Computed values

We ran GGA-PBEsol on cubic Ba2TiMoO6 (Fm-3m) and found that its formation energy is -3.03 eV/atom.

We ran SCAN on LuGaAl<sub>2</sub>O<sub>6</sub> (R3) (remark: doubtful: it includes the strain energy of another functional's geometry) and found that its formation energy is -3.13 eV/atom.

We ran GGA-PBE on NaLaZr2O6 (Fm-3m) and found that its formation energy is -3.08 eV/atom.

When GeHf<sub>2</sub>O<sub>6</sub> (C2) is calculated with AM05 (remark: doubtful: it includes the strain energy of another functional's geometry), the formation energy is -2.72 eV/atom.

We ran PBE+U on Rb6Ir3CoO12 (R-3) and found that its formation energy is -1.51 eV/atom.

We ran vdW-DF2 on MnNiF<sub>4</sub> (P4/nbm) and found that its formation energy is -2.46 eV/atom.

When In2GaAlSb4 (Cm) is calculated with revPBE+D3(BJ) (remark: doubtful: it includes the strain energy of another functional's geometry), the formation energy is 0.02 eV/atom.

When HfTaNiSi2 (I-4m2) is calculated with SevenNet-l3i5 (machine-learned potential), the formation energy is -0.48 eV/atom.